cubic La2O3 (Ia-3) / r2SCAN meta-GGA (remark: doubtful: it includes the strain energy of another functional's geometry) / formation energy: -3.8 eV per atom [observed: La2O3 (P-3m1): formation enthalpy -428.5 kcal/mol (298 K)]